Computed values

Task: estimate the PBE+D3(BJ) result for a neutral indium vacancy (VIn) in ordered Ga0.5In0.5Sb in P3m1 (36-atom supercell, elemental reference states) (remark: doubtful: it includes the strain energy of another functional's geometry).
Answer: ΔEf 2.08 eV

Q: What does r2SCAN+D3(BJ) give for a neutral hydrogen interstitial defect (H_{i}) in SnSSe in P3m1 (36-atom supercell, elemental reference states) (remark: doubtful: it includes the strain energy of another functional's geometry)?
A: The ΔEf is 0.86 eV.

Q: What does TPSS give for a neutral sulfur vacancy (VS) (site 1 of 5) in ordered Mg0.4Zn0.6S in Cm (30-atom supercell, elemental reference states) (remark: doubtful: it includes the strain energy of another functional's geometry)?
A: The ΔEf is 3.89 eV.

Q: What does r²SCAN give for a neutral hydrogen interstitial defect (H_{i}) in cubic WO3 (32-atom host supercell, W-rich regime) (remark: doubtful: it includes the strain energy of another functional's geometry)?
A: The ΔEf is 2.32 eV.

Task: estimate the SevenNet-0 (machine-learned potential) result for a neutral Ni vacancy in CoNiSi4 in P4/mmm (24-atom cell, from the pure elements).
Answer: ΔEf 1.91 eV

Task: estimate the GGA-PBE result for a neutral lanthanum vacancy (VLa) in rock-salt LaSb (32-atom host supercell, Sb-rich regime).
Answer: ΔEf 2.86 eV

Task: estimate the GGA-PBEsol result for a neutral Sn vacancy in MgCu4Sn in F-43m (24-atom cell, from the pure elements).
Answer: ΔEf 2.26 eV

Q: What does GGA-PBE give for a neutral Na vacancy in Na2FBr in R-3m (52-atom cell, from the pure elements) (remark: doubtful: it includes the strain energy of another functional's geometry)?
A: The ΔEf is 3.19 eV.

Task: estimate the PBEsol+D3 result for a neutral oxygen interstitial defect (O_{i}) in Al2B4PN5 in C222 (24-atom supercell, elemental reference states) (remark: doubtful: it includes the strain energy of another functional's geometry).
Answer: ΔEf 0.35 eV

Q: What does GGA-PBE give for a neutral zirconium antisite on the hafnium site (ZrHf) (site 3 of 3) in Hf3Zr4Sn in Pmm2 (32-atom supercell, elemental reference states)?
A: The ΔEf is 0.03 eV.

Q: What does PET-MAD-S 1.6 (machine-learned potential) give for a neutral Cu-on-Al antisite (next to 9 Al and 3 Cu) in CuAl3 in C2/m (48-atom cell, Cu-rich)?
A: The ΔEf is -0.30 eV.

Task: estimate the PBE+D3(BJ) result for a neutral zinc antisite on the indium site (ZnIn) in CdZnIn4O8 in F-43m (28-atom supercell, elemental reference states) (remark: doubtful: it includes the strain energy of another functional's geometry).
Answer: ΔEf 2.30 eV

Q: What does r2SCAN+D4 give for a neutral oxygen interstitial defect (O_{i}) in neighborite (NaMgF3) (40-atom supercell, elemental reference states)?
A: The ΔEf is 3.25 eV.

Q: What does WC give for a neutral rubidium vacancy (VRb) in Rb2PbCl6 in Fm-3m (36-atom supercell, elemental reference states) (remark: doubtful: the cell's symmetry or starting geometry may have kept it from a lower structure)?
A: The ΔEf is 5.80 eV.

Q: What does SevenNet-l3i5 (machine-learned potential) give for a neutral sulfur vacancy (VS) in Al4TeSe2S in P3m1 (32-atom supercell, elemental reference states) (remark: doubtful: it includes the strain energy of another functional's geometry)?
A: The ΔEf is 3.36 eV.

Task: estimate the GGA-PBEsol result for a neutral O interstitial in GaAlN2 in P3m1 (48-atom cell, from the pure elements) (remark: doubtful: it includes the strain energy of another functional's geometry).
Answer: ΔEf 1.18 eV

Q: What does PET-MAD-S 1.6+D3(BJ) (machine-learned potential) give for a neutral selenium antisite on the sulfur site (SeS) in ordered ZrS0.5Se1.5 in Cm (36-atom supercell, elemental reference states)?
A: The ΔEf is 0.47 eV.

Task: estimate the GGA-PBEsol result for a neutral niobium antisite on the tantalum site (NbTa) in ordered Ta0.25Nb0.75P in C2 (32-atom supercell, elemental reference states).
Answer: ΔEf -0.16 eV

Task: estimate the PET-OMat-S+D3(BJ) (machine-learned potential) result for a neutral selenium interstitial (Se_{i}) in HfSnS3Se in P3m1 (24-atom supercell, elemental reference states).
Answer: ΔEf 1.88 eV

Q: What does GGA-PBE give for a neutral tantalum antisite on the copper site (TaCu) in Ta2CuAl in Pmmm (32-atom supercell, elemental reference states) (remark: doubtful: it includes the strain energy of another functional's geometry)?
A: The ΔEf is 0.45 eV.

Q: What does GGA-PBEsol give for a neutral Li interstitial in YNbO4 in P2/c (24-atom cell, from the pure elements)?
A: The ΔEf is 0.51 eV.

Task: estimate the SevenNet-0 (machine-learned potential) result for a neutral niobium vacancy (VNb) in NbMoN2 in P-6m2 (48-atom supercell, elemental reference states).
Answer: ΔEf -0.31 eV

Task: estimate the GGA-PBEsol result for a neutral magnesium vacancy (VMg) in MgZnSi2O6 in R3 (40-atom supercell, elemental reference states).
Answer: ΔEf 8.65 eV

Q: What does BLYP give for a neutral tin vacancy (VSn) in ordered Sn0.125Ge0.75Si0.125 in P3m1 (32-atom supercell, elemental reference states) (remark: doubtful: it includes the strain energy of another functional's geometry)?
A: The ΔEf is 0.38 eV.

Q: What does r²SCAN give for a neutral sodium vacancy (VNa) in Na3OCl in Pm-3m (35-atom supercell, elemental reference states)?
A: The ΔEf is 2.80 eV.

Q: What does GGA-PBEsol give for a neutral Ti vacancy in Ba2TiO4 in I4/mmm (35-atom cell, from the pure elements)?
A: The ΔEf is 14.16 eV.

Task: estimate the GGA-PBE result for a neutral oxygen interstitial defect (O_{i}) in LiFeP in P4/nmm (24-atom supercell, elemental reference states).
Answer: ΔEf 0.16 eV

Task: estimate the WC result for a neutral lithium vacancy (VLi) (site 2 of 2) in LiO in P-62m (36-atom host supercell, Li-rich regime).
Answer: ΔEf 3.42 eV

Q: What does PET-OMat-S+D3(BJ) (machine-learned potential) give for a neutral Te vacancy (site 1 of 4) in a sheet of Sb4AsTe4Br (20-atom cell, from the pure elements)?
A: The ΔEf is 1.16 eV.

Q: What does rSCAN give for a neutral lithium interstitial defect (Li_{i}) in Mg4SSe2Te in Cm (32-atom supercell, elemental reference states) (remark: doubtful: it includes the strain energy of another functional's geometry)?
A: The ΔEf is 0.74 eV.

Q: What does r²SCAN give for a neutral iridium antisite on the niobium site (IrNb) in Nb3Ir in Pm-3n (32-atom host supercell, Nb-rich regime)?
A: The ΔEf is 2.02 eV.

Task: estimate the PET-MAD-S 1.6 (machine-learned potential) result for a neutral tantalum interstitial (Ta_{i}) in ordered TaAs0.5P0.5 in Imm2 (36-atom supercell, elemental reference states).
Answer: ΔEf 6.76 eV